lutetium niobate (C2/m, No. 12), (110) face, 11.3 Å thick layer by r2SCAN+D3(BJ)-ATM+SOC -> ionization energy 6.8 eV
Si2GeSn (Fmm2), (010) surface, 14.5 Å film, hydrogen-capped by PET-OMAD-S (machine-learned potential) -> surface energy relative to the bulk and H2 molecules 0.246 J/m²